DFT results

- aqueous [CoF(OH)(H2O)4], octahedral, quartet: ωB97M-V/SMD//B3LYP-D4 with no outer waters Co–F Wiberg bond index 0.21, Wiberg bond order of the Co–hydroxide bond 0.31, Co–OH2 Wiberg bond index 0.12